Calculated properties

InScGe2O7 (C2) was studied in HSE06, where its electron effective mass equals 0.38 electron masses. Within PBEsol, BaPd₂S₄ (P2₁/m, monoclinic) (+0.8% isotropic strain within the (001) plane) is found to have an electron effective mass of 1.08 electron masses. BaCuPS₄ (I4̄, tetragonal) (+3% isotropic strain within the (001) plane) was studied in PET-OMAD-S (machine-learned potential), where its volume equals 25.4 Å³ per atom. Fr₄ZnP₂ (R3̄m, rhombohedral) was studied in r2SCAN, where its bulk modulus equals 14 GPa.